Computed values

With scalar-relativistic LDA, we obtain for the isolated neutral Sr–Mo diatomic system (ΔE = E_pair − ΣE_atom, lowest electronic state identified) (remark: not checked against measurements) a pair interaction energy at an interatomic distance of 0.3 Å of 9779.8 eV, a pair interaction energy at an interatomic distance of 0.4 Å of 4639.6 eV, a pair interaction energy at an interatomic distance of 0.45 Å of 3322.8 eV, a pair interaction energy at an interatomic distance of 0.5 Å of 2369.5 eV, a pair interaction energy at an interatomic distance of 0.6 Å of 1302.0 eV and a pair interaction energy at an interatomic distance of 0.7 Å of 779.8 eV.
With scalar-relativistic r2SCAN, we obtain for the isolated neutral Si–Sc diatomic system (ΔE = E_pair − ΣE_atom, lowest electronic state identified) (remark: not checked against measurements) a pair interaction energy at an interatomic distance of 0.45 Å of 909.1 eV, a pair interaction energy at an interatomic distance of 0.5 Å of 675.5 eV, a pair interaction energy at an interatomic distance of 0.6 Å of 403.3 eV, a pair interaction energy at an interatomic distance of 0.7 Å of 262.8 eV, a pair interaction energy at an interatomic distance of 0.8 Å of 177.7 eV and a pair interaction energy at an interatomic distance of 0.9 Å of 117.2 eV.
Calculations on the isolated neutral Sc–Pd diatomic system (ΔE = E_pair − ΣE_atom, lowest electronic state identified) with scalar-relativistic LDA (remark: not checked against measurements) yield a pair interaction energy at an interatomic distance of 2 Å of -4.210 eV.
With scalar-relativistic CCSD(T), we obtain for an isolated pair of neutral Y and Xe atoms (lowest electronic state found, relative to the separate atoms) (remark: not checked against measurements) a pair interaction energy at an interatomic distance of 0.4 Å of 5662.8 eV, a pair interaction energy at an interatomic distance of 0.45 Å of 4057.1 eV, a pair interaction energy at an interatomic distance of 0.5 Å of 3019.8 eV, a pair interaction energy at an interatomic distance of 0.6 Å of 1758.0 eV, a pair interaction energy at an interatomic distance of 0.7 Å of 1040.4 eV and a pair interaction energy at an interatomic distance of 0.8 Å of 633.5 eV.
Calculations on an isolated pair of neutral Na and Bi atoms (lowest electronic state found, relative to the separate atoms) with scalar-relativistic MP2 (remark: not checked against measurements) yield a pair interaction energy at an interatomic distance of 0.35 Å of 3798.6 eV, a pair interaction energy at an interatomic distance of 0.4 Å of 2667.0 eV, a pair interaction energy at an interatomic distance of 0.45 Å of 1915.7 eV, a pair interaction energy at an interatomic distance of 0.5 Å of 1399.0 eV, a pair interaction energy at an interatomic distance of 0.6 Å of 785.6 eV and a pair interaction energy at an interatomic distance of 0.7 Å of 471.8 eV.
With scalar-relativistic Hartree-Fock, we obtain for the isolated neutral Se–Ru diatomic system (ΔE = E_pair − ΣE_atom, lowest electronic state identified) (remark: not checked against measurements) a pair interaction energy at an interatomic distance of 1.3 Å of 45.12 eV, a pair interaction energy at an interatomic distance of 1.4 Å of 28.53 eV, a pair interaction energy at an interatomic distance of 1.5 Å of 17.79 eV, a pair interaction energy at an interatomic distance of 1.6 Å of 10.82 eV, a pair interaction energy at an interatomic distance of 1.8 Å of 3.302 eV and a pair interaction energy at an interatomic distance of 2 Å of 0.265 eV.
With scalar-relativistic PBE0, we obtain for the isolated neutral Ru–In diatomic system (ΔE = E_pair − ΣE_atom, lowest electronic state identified) (remark: not checked against measurements) a pair interaction energy at an interatomic distance of 1.4 Å of 42.85 eV, a pair interaction energy at an interatomic distance of 1.5 Å of 27.82 eV, a pair interaction energy at an interatomic distance of 1.6 Å of 17.80 eV, a pair interaction energy at an interatomic distance of 1.8 Å of 6.333 eV, a pair interaction energy at an interatomic distance of 2 Å of 1.277 eV and a pair interaction energy at an interatomic distance of 2.2 Å of -0.772 eV.
With scalar-relativistic Hartree-Fock, we obtain for the isolated neutral Br–Xe diatomic system (ΔE = E_pair − ΣE_atom, lowest electronic state identified) (remark: not checked against measurements) a pair interaction energy at an interatomic distance of 0.3 Å of 11022.5 eV, a pair interaction energy at an interatomic distance of 0.35 Å of 7534.3 eV, a pair interaction energy at an interatomic distance of 0.4 Å of 5221.3 eV, a pair interaction energy at an interatomic distance of 0.45 Å of 3700.5 eV, a pair interaction energy at an interatomic distance of 0.5 Å of 2715.4 eV and a pair interaction energy at an interatomic distance of 0.6 Å of 1575.3 eV.
Calculations on the isolated neutral Zn–Bi diatomic system (ΔE = E_pair − ΣE_atom, lowest electronic state identified) with scalar-relativistic r2SCAN (remark: not checked against measurements) yield a pair interaction energy at an interatomic distance of 0.8 Å of 546.2 eV, a pair interaction energy at an interatomic distance of 0.9 Å of 337.4 eV and a pair interaction energy at an interatomic distance of 1 Å of 210.1 eV.
With scalar-relativistic LDA, we obtain for an isolated pair of neutral N and Sr atoms (lowest electronic state found, relative to the separate atoms) (remark: not checked against measurements) a pair interaction energy at an interatomic distance of 0.45 Å of 775.5 eV, a pair interaction energy at an interatomic distance of 0.5 Å of 576.0 eV, a pair interaction energy at an interatomic distance of 0.6 Å of 336.1 eV, a pair interaction energy at an interatomic distance of 0.7 Å of 200.8 eV, a pair interaction energy at an interatomic distance of 0.8 Å of 118.4 eV and a pair interaction energy at an interatomic distance of 0.9 Å of 69.01 eV.
With scalar-relativistic Hartree-Fock, we obtain for the isolated neutral Cl–Sr diatomic system (ΔE = E_pair − ΣE_atom, lowest electronic state identified) (remark: not checked against measurements) a pair interaction energy at an interatomic distance of 0.5 Å of 1244.9 eV, a pair interaction energy at an interatomic distance of 0.6 Å of 713.8 eV, a pair interaction energy at an interatomic distance of 0.7 Å of 449.4 eV, a pair interaction energy at an interatomic distance of 0.8 Å of 298.0 eV, a pair interaction energy at an interatomic distance of 0.9 Å of 201.1 eV and a pair interaction energy at an interatomic distance of 1 Å of 134.6 eV.
With scalar-relativistic PBE0, we obtain for the isolated neutral Xe–Pt diatomic system (ΔE = E_pair − ΣE_atom, lowest electronic state identified) (remark: not checked against measurements; lacks spin-orbit coupling, which matters here) a pair interaction energy at an interatomic distance of 1.2 Å of 139.2 eV, a pair interaction energy at an interatomic distance of 1.3 Å of 88.98 eV, a pair interaction energy at an interatomic distance of 1.4 Å of 56.94 eV, a pair interaction energy at an interatomic distance of 1.5 Å of 36.25 eV, a pair interaction energy at an interatomic distance of 1.6 Å of 22.78 eV and a pair interaction energy at an interatomic distance of 1.8 Å of 8.241 eV.
Calculations on the isolated neutral Al–K diatomic system (ΔE = E_pair − ΣE_atom, lowest electronic state identified) with scalar-relativistic LDA (remark: not checked against measurements) yield a pair interaction energy at an interatomic distance of 0.125 Å of 12249.7 eV, a pair interaction energy at an interatomic distance of 0.15 Å of 8931.0 eV, a pair interaction energy at an interatomic distance of 0.2 Å of 5148.0 eV, a pair interaction energy at an interatomic distance of 0.25 Å of 3230.9 eV, a pair interaction energy at an interatomic distance of 0.3 Å of 2186.3 eV and a pair interaction energy at an interatomic distance of 0.35 Å of 1577.8 eV.
With scalar-relativistic CCSD(T), we obtain for the isolated neutral K–Bi diatomic system (ΔE = E_pair − ΣE_atom, lowest electronic state identified) (remark: not checked against measurements) a pair interaction energy at an interatomic distance of 0.4 Å of 4241.2 eV, a pair interaction energy at an interatomic distance of 0.45 Å of 3017.1 eV, a pair interaction energy at an interatomic distance of 0.5 Å of 2211.4 eV, a pair interaction energy at an interatomic distance of 0.6 Å of 1270.4 eV, a pair interaction energy at an interatomic distance of 0.7 Å of 754.7 eV and a pair interaction energy at an interatomic distance of 0.8 Å of 466.6 eV.
With scalar-relativistic LDA, we obtain for the isolated neutral Te–Pb diatomic system (ΔE = E_pair − ΣE_atom, lowest electronic state identified) (remark: not checked against measurements; lacks spin-orbit coupling, which matters here) a pair interaction energy at an interatomic distance of 1.2 Å of 150.3 eV, a pair interaction energy at an interatomic distance of 1.3 Å of 97.39 eV, a pair interaction energy at an interatomic distance of 1.4 Å of 63.30 eV, a pair interaction energy at an interatomic distance of 1.5 Å of 40.88 eV, a pair interaction energy at an interatomic distance of 1.6 Å of 25.85 eV and a pair interaction energy at an interatomic distance of 1.8 Å of 8.602 eV.
Calculations on the isolated neutral F–Ca diatomic system (ΔE = E_pair − ΣE_atom, lowest electronic state identified) with scalar-relativistic Hartree-Fock (remark: not checked against measurements) yield a pair interaction energy at an interatomic distance of 1.5 Å of -0.157 eV and a pair interaction energy at an interatomic distance of 1.6 Å of -2.059 eV.
With scalar-relativistic CCSD(T), we obtain for an isolated pair of neutral Hf and Bi atoms (lowest electronic state found, relative to the separate atoms) (remark: not checked against measurements; lacks spin-orbit coupling, which matters here) a pair interaction energy at an interatomic distance of 1.2 Å of 148.6 eV, a pair interaction energy at an interatomic distance of 1.3 Å of 99.21 eV, a pair interaction energy at an interatomic distance of 1.4 Å of 66.69 eV, a pair interaction energy at an interatomic distance of 1.5 Å of 44.51 eV, a pair interaction energy at an interatomic distance of 1.6 Å of 29.71 eV and a pair interaction energy at an interatomic distance of 1.8 Å of 12.37 eV.
With scalar-relativistic CCSD(T), we obtain for the isolated neutral Ne–Ta diatomic system (ΔE = E_pair − ΣE_atom, lowest electronic state identified) (remark: not checked against measurements) a pair interaction energy at an interatomic distance of 0.6 Å of 576.3 eV and a pair interaction energy at an interatomic distance of 0.7 Å of 325.0 eV.
Calculations on the isolated neutral Si–Te diatomic system (ΔE = E_pair − ΣE_atom, lowest electronic state identified) with scalar-relativistic PBE0 (remark: not checked against measurements) yield a pair interaction energy at an interatomic distance of 0.25 Å of 7757.3 eV, a pair interaction energy at an interatomic distance of 0.3 Å of 5175.0 eV, a pair interaction energy at an interatomic distance of 0.35 Å of 3583.6 eV, a pair interaction energy at an interatomic distance of 0.4 Å of 2525.3 eV, a pair interaction energy at an interatomic distance of 0.45 Å of 1827.1 eV and a pair interaction energy at an interatomic distance of 0.5 Å of 1358.4 eV.
Calculations on the isolated neutral He–In diatomic system (ΔE = E_pair − ΣE_atom, lowest electronic state identified) with scalar-relativistic PBE0 (remark: not checked against measurements) yield a pair interaction energy at an interatomic distance of 0.3 Å of 862.7 eV, a pair interaction energy at an interatomic distance of 0.35 Å of 594.7 eV, a pair interaction energy at an interatomic distance of 0.4 Å of 419.8 eV, a pair interaction energy at an interatomic distance of 0.45 Å of 303.9 eV, a pair interaction energy at an interatomic distance of 0.5 Å of 225.6 eV and a pair interaction energy at an interatomic distance of 0.6 Å of 133.0 eV.
With scalar-relativistic LDA, we obtain for the isolated neutral V–Hf diatomic system (ΔE = E_pair − ΣE_atom, lowest electronic state identified) (remark: not checked against measurements) a pair interaction energy at an interatomic distance of 0.7 Å of 622.8 eV, a pair interaction energy at an interatomic distance of 0.8 Å of 353.0 eV and a pair interaction energy at an interatomic distance of 0.9 Å of 203.0 eV.
With scalar-relativistic Hartree-Fock, we obtain for an isolated pair of neutral P and Fe atoms (lowest electronic state found, relative to the separate atoms) (remark: not checked against measurements) a pair interaction energy at an interatomic distance of 0.5 Å of 790.9 eV, a pair interaction energy at an interatomic distance of 0.6 Å of 460.5 eV, a pair interaction energy at an interatomic distance of 0.7 Å of 277.7 eV, a pair interaction energy at an interatomic distance of 0.8 Å of 164.2 eV, a pair interaction energy at an interatomic distance of 0.9 Å of 99.80 eV and a pair interaction energy at an interatomic distance of 1 Å of 63.13 eV.
With scalar-relativistic CCSD(T), we obtain for the isolated neutral Sn–W diatomic system (ΔE = E_pair − ΣE_atom, lowest electronic state identified) (remark: not checked against measurements; lacks spin-orbit coupling, which matters here) a pair interaction energy at an interatomic distance of 1.8 Å of 8.194 eV, a pair interaction energy at an interatomic distance of 2 Å of 1.971 eV, a pair interaction energy at an interatomic distance of 2.2 Å of -0.973 eV and a pair interaction energy at an interatomic distance of 2.4 Å of -1.959 eV.
Calculations on an isolated pair of neutral V and Xe atoms (lowest electronic state found, relative to the separate atoms) with scalar-relativistic LDA (remark: not checked against measurements) yield a pair interaction energy at an interatomic distance of 0.3 Å of 7877.3 eV, a pair interaction energy at an interatomic distance of 0.35 Å of 5324.0 eV, a pair interaction energy at an interatomic distance of 0.4 Å of 3749.1 eV, a pair interaction energy at an interatomic distance of 0.45 Å of 2722.1 eV, a pair interaction energy at an interatomic distance of 0.5 Å of 1992.7 eV and a pair interaction energy at an interatomic distance of 0.6 Å of 1087.4 eV.
With scalar-relativistic CCSD(T), we obtain for the isolated neutral Al–Xe diatomic system (ΔE = E_pair − ΣE_atom, lowest electronic state identified) (remark: not checked against measurements) a pair interaction energy at an interatomic distance of 1.2 Å of 68.03 eV, a pair interaction energy at an interatomic distance of 1.3 Å of 49.29 eV, a pair interaction energy at an interatomic distance of 1.4 Å of 35.62 eV, a pair interaction energy at an interatomic distance of 1.5 Å of 25.61 eV, a pair interaction energy at an interatomic distance of 1.6 Å of 18.36 eV and a pair interaction energy at an interatomic distance of 1.8 Å of 9.434 eV.
With scalar-relativistic MP2, we obtain for the isolated neutral Kr–Te diatomic system (ΔE = E_pair − ΣE_atom, lowest electronic state identified) (remark: not checked against measurements) a pair interaction energy at an interatomic distance of 1.5 Å of 35.86 eV, a pair interaction energy at an interatomic distance of 1.6 Å of 24.59 eV, a pair interaction energy at an interatomic distance of 1.8 Å of 11.50 eV, a pair interaction energy at an interatomic distance of 2 Å of 5.437 eV, a pair interaction energy at an interatomic distance of 2.2 Å of 2.731 eV and a pair interaction energy at an interatomic distance of 2.4 Å of 1.605 eV.
With scalar-relativistic ωB97M-V, we obtain for the isolated neutral Ir–Hg diatomic system (ΔE = E_pair − ΣE_atom, lowest electronic state identified) (remark: not checked against measurements) a pair interaction energy at an interatomic distance of 1 Å of 349.3 eV and a pair interaction energy at an interatomic distance of 1.1 Å of 221.7 eV.
Calculations on the isolated neutral C–Ti diatomic system (ΔE = E_pair − ΣE_atom, lowest electronic state identified) with scalar-relativistic ωB97M-V (remark: not checked against measurements) yield a pair interaction energy at an interatomic distance of 0.1 Å of 9694.9 eV, a pair interaction energy at an interatomic distance of 0.125 Å of 6805.3 eV, a pair interaction energy at an interatomic distance of 0.15 Å of 5017.1 eV, a pair interaction energy at an interatomic distance of 0.2 Å of 2954.1 eV, a pair interaction energy at an interatomic distance of 0.25 Å of 1851.3 eV and a pair interaction energy at an interatomic distance of 0.3 Å of 1220.5 eV.
Calculations on the isolated neutral Li–Sb diatomic system (ΔE = E_pair − ΣE_atom, lowest electronic state identified) with scalar-relativistic MP2 (remark: not checked against measurements) yield a pair interaction energy at an interatomic distance of 0.8 Å of 83.45 eV, a pair interaction energy at an interatomic distance of 0.9 Å of 53.05 eV, a pair interaction energy at an interatomic distance of 1 Å of 34.69 eV, a pair interaction energy at an interatomic distance of 1.1 Å of 23.36 eV, a pair interaction energy at an interatomic distance of 1.2 Å of 16.17 eV and a pair interaction energy at an interatomic distance of 1.3 Å of 11.44 eV.
With scalar-relativistic LDA, we obtain for the isolated neutral Na–Pb diatomic system (ΔE = E_pair − ΣE_atom, lowest electronic state identified) (remark: not checked against measurements) a pair interaction energy at an interatomic distance of 0.25 Å of 8594.0 eV, a pair interaction energy at an interatomic distance of 0.3 Å of 5526.8 eV, a pair interaction energy at an interatomic distance of 0.35 Å of 3734.8 eV, a pair interaction energy at an interatomic distance of 0.4 Å of 2619.4 eV, a pair interaction energy at an interatomic distance of 0.45 Å of 1879.4 eV and a pair interaction energy at an interatomic distance of 0.5 Å of 1370.0 eV.
With scalar-relativistic PBE0, we obtain for the isolated neutral Br–Rb diatomic system (ΔE = E_pair − ΣE_atom, lowest electronic state identified) (remark: not checked against measurements) a pair interaction energy at an interatomic distance of 2.2 Å of -0.927 eV and a pair interaction energy at an interatomic distance of 2.4 Å of -2.710 eV.
With scalar-relativistic PBE0, we obtain for an isolated neutral Rb–Rb atom pair (ΔE = E_pair − ΣE_atom, lowest electronic state identified) (remark: not checked against measurements) a pair interaction energy at an interatomic distance of 1.3 Å of 71.72 eV, a pair interaction energy at an interatomic distance of 1.4 Å of 51.55 eV, a pair interaction energy at an interatomic distance of 1.5 Å of 37.29 eV, a pair interaction energy at an interatomic distance of 1.6 Å of 27.14 eV, a pair interaction energy at an interatomic distance of 1.8 Å of 14.49 eV and a pair interaction energy at an interatomic distance of 2 Å of 7.761 eV.